Task: estimate the DFT-r2SCAN result for Sc2AuSi2 (C2/m, #12).
Answer: electric field gradient V_zz at Au 14.5 ×10²¹ V/m², electric field gradient asymmetry η at the gold nucleus 0.51, unsigned quadrupole coupling constant (QCC) of Au 192 MHz and position of the highest-frequency peak in the gold NQR spectrum 100 MHz

Q: What does r²SCAN with HSE06 band edges give for La on Ba's site in BaSn2O3 (C2/c) (remark: further charges may be stable)?
A: The donor ionization energy (+/0) is 0.11 eV.

Q: What does r²SCAN+rVV10 give for CdIn4As4S (R3m, #160)?
A: The square root of the per-axis mean-square displacement (MSD) of Cd at 0 K is 0.047 angstrom, the square root of the per-axis mean-square displacement (MSD) of In at 0 K is 0.042 angstrom, the square root of the per-axis mean-square displacement (MSD) of As at 0 K is 0.044 angstrom and the square root of the per-axis mean-square displacement (MSD) of S at 0 K is 0.054 angstrom.

Task: estimate the DFT-r2SCAN result for ZrRhIr (P63/mmc).
Answer: electric field gradient V_zz at Ir -8.53 ×10²¹ V/m², electric field gradient asymmetry η at the iridium nucleus 0.00, unsigned quadrupole coupling constant (QCC) of Ir 168 MHz and position of the highest-frequency peak in the iridium NQR spectrum 84.2 MHz

Q: What does r²SCAN+rVV10 give for KNaHgSe2 (P2/c, #13)?
A: The electric field gradient V_zz at Hg is -72.0 ×10²¹ V/m², the electric field gradient asymmetry η at the mercury nucleus is 0.07, the unsigned quadrupole coupling constant (QCC) of Hg is 674 MHz and the position of the highest-frequency peak in the mercury NQR spectrum is 337 MHz.

Q: What does DFT-r2SCAN give for the 193Ir Mössbauer spectrum of Co3Ir (Pmm2)?
A: The Ir quadrupole splitting is 0.76 mm/s, the electric field gradient V_zz at Ir is 4.47 ×10²¹ V/m² and the electric field gradient asymmetry η at the iridium nucleus is 0.78.

Q: What does r²SCAN+rVV10 with HSE06 band edges give for an interstitial hydrogen atom (H_i) in Ba3Sr3Sb2N2 (P6_3/mmc, #194) (growth conditions most conducive to defect formation)?
A: The E_form at the VBM (q = +1) is -0.50 eV.

Task: estimate the DFT-r2SCAN result for WRh6Pt2 (C2/m).
Answer: electric field gradient V_zz at W 2.26 ×10²¹ V/m², electric field gradient V_zz at Pt -2.43 ×10²¹ V/m² and electric field gradient asymmetry η at the platinum nucleus 0.21

Task: estimate the DFT-r2SCAN result for the 197Au Mössbauer parameters of Ba2Au6SnSi (R-3m, #166).
Answer: Au quadrupole splitting -1.94 mm/s, electric field gradient V_zz at Au -18.3 ×10²¹ V/m² and electric field gradient asymmetry η at the gold nucleus 0.03

Task: estimate the DFT-r2SCAN result for La3AuSnS7 (P6_3, #173).
Answer: unsigned quadrupole coupling constant (QCC) of Au 512 MHz and position of the highest-frequency peak in the gold NQR spectrum 256 MHz

Q: What does r²SCAN+SOC give for CrGe2F6 (C2/c, #15)?
A: The orbital magnetic moment of chromium with spins along [1 0 −0.64] is -0.026 Bohr magnetons.

Q: What does r²SCAN+SOC give for ScCo3B (Pm-3m, #221)?
A: The orbital magnetic moment of scandium with spins along c is -0.003 Bohr magnetons, the orbital magnetic moment of cobalt with spins along c is 0.028 Bohr magnetons, the orbital magnetic moment of boron with spins along c is -0.003 Bohr magnetons, the orbital moment of Sc for a-axis magnetisation is -0.001 Bohr magnetons, the orbital moment of Co for a-axis magnetisation is 0.033 Bohr magnetons and the orbital moment of B for a-axis magnetisation is 0.001 Bohr magnetons.

Q: What does r²SCAN+U give for NiTaO4 (I4_1md, #109)?
A: The square root of the per-axis mean-square displacement (MSD) of Ni at 0 K is 0.036 angstrom, the square root of the per-axis mean-square displacement (MSD) of Ta at 0 K is 0.029 angstrom and the square root of the per-axis mean-square displacement (MSD) of O at 0 K is 0.054 angstrom.

Task: estimate the r²SCAN with HSE06 band edges result for Mn on the Y site in Y3ONS2 (C2/m, #12) (on the 4i (0.39, 0, 0.06) site).
Answer: number of singly occupied orbitals in the +3 charge state 1

Q: What does DFT-r2SCAN give for Mg3Pd3Zn2 (Immm, #71)?
A: The spectral width of the hyperbolic regime is 0.00 eV.

Q: What does DFT-HSE06 give for C12H6KN4O2S (P2_1/m, #11)?
A: The calculated smallest direct band-gap energy E_g,dir is 1.16 eV.

Q: What does DFT-r2SCAN give for the 193Ir Mössbauer parameters of Ti2MnIr (P4/mmm, #123)?
A: The Ir quadrupole splitting is 3.66 mm/s, the electric field gradient V_zz at Ir is 23.7 ×10²¹ V/m² and the electric field gradient asymmetry η at the iridium nucleus is 0.00.

Q: What does r²SCAN+rVV10 give for BaAuAs2 (Cmcm, #63)?
A: The unsigned quadrupole coupling constant (QCC) of Au is 50.1 MHz and the position of the highest-frequency peak in the gold NQR spectrum is 25.2 MHz.

Q: What does r²SCAN with HSE06 band edges give for vanadium at the magnesium position in Mg2ZnO3 (Cmc2_1, #36) (remark: further charges may be stable)?
A: The emission FWHM at 300 K for electron capture in charge state +2 is 0.74 eV.

Task: estimate the HSE06+SOC result for stannite-type copper zinc tin selenide.
Answer: thermoelectric power of the undoped crystal at 300 K with density-of-states scattering -959 μV K⁻¹, thermoelectric power of the undoped crystal at 600 K with density-of-states scattering -471 μV K⁻¹ and thermoelectric power of the undoped crystal at 900 K with density-of-states scattering -306 μV K⁻¹

Task: estimate the r²SCAN with HSE06 band edges result for silicon at the aluminum position (Si_Al) in aluminium trifluoride (AlF3) (P4/nmm, #129) (2c site (0.25, 0.25, 0.09), most favorable growth conditions for this defect).
Answer: midgap formation energy -0.18 eV

Q: What does DFT-r2SCAN give for MgMnPt2 (I4/mmm, #139)?
A: The electric field gradient V_zz at Pt is 18.8 ×10²¹ V/m² and the electric field gradient asymmetry η at the platinum nucleus is 0.00.

Task: estimate the r²SCAN with HSE06 band edges result for Ti on Si's site in La2Ti2SiO9 (C2/m) (in the growth that favours it most).
Answer: E_form at the VBM (q = 0) 0.62 eV

Task: estimate the DFT-r2SCAN result for Mg3PtGa3 (C2/m, #12).
Answer: electric field gradient V_zz at Pt 19.8 ×10²¹ V/m² and electric field gradient asymmetry η at the platinum nucleus 0.90

Task: estimate the r²SCAN+rVV10 result for BaSrAu2As2 (P-3m1).
Answer: electric field gradient V_zz at Au 46.9 ×10²¹ V/m², electric field gradient asymmetry η at the gold nucleus 0.00, unsigned quadrupole coupling constant (QCC) of Au 620 MHz and position of the highest-frequency peak in the gold NQR spectrum 310 MHz

Q: What does r²SCAN+SOC give for SnVCl6 (P-31c, #163)?
A: The orbital magnetic moment of vanadium with spins along [0.36 0 1] is -0.026 Bohr magnetons.

Q: What does DFT-r2SCAN give for Ni2RhS4 (Imma, #74)?
A: The universal elastic anisotropy (A_U) is 0.06.

Q: What does DFT-r2SCAN give for a Fe5Si3 contact on Si(100)?
A: The interfacial energy σ is 1.11 J m-2.

Q: What does HSE06+SOC give for holes in ZnS (P63mc)?
A: The thermoelectric power (TEP) at 900 K with doping of 1e+18 per cubic centimetre is 726 μV K⁻¹, the thermoelectric power (TEP) at 900 K with doping of 1e+19 per cubic centimetre is 528 μV K⁻¹, the thermoelectric power (TEP) at 900 K with doping of 1e+20 per cubic centimetre is 332 μV K⁻¹ and the thermoelectric power (TEP) at 900 K with doping of 1e+21 per cubic centimetre is 153 μV K⁻¹.

Q: What does DD-RSH-CAM give for iodine at the selenium position (I_Se) in TlPt2Se3 (P-3m1, #164)?
A: The (+/0) defect level above the top of the valence band is 0.61 eV and the donor ionization energy (+/0) is 0.31 eV.

Q: What does DFT-r2SCAN give for the 197Au Mössbauer parameters of Zr3NiPdAuZn3 (P-6, #174)?
A: The Au quadrupole splitting is 1.75 mm/s, the electric field gradient V_zz at Au is 16.5 ×10²¹ V/m² and the electric field gradient asymmetry η at the gold nucleus is 0.00.

Task: estimate the r²SCAN with HSE06 band edges result for lanthanum at the barium position (La_Ba) in Ba2Sn3O8 (C2/m, #12) (growth conditions most conducive to defect formation) (remark: further charges may be stable).
Answer: E_form at the VBM (q = +1) -2.59 eV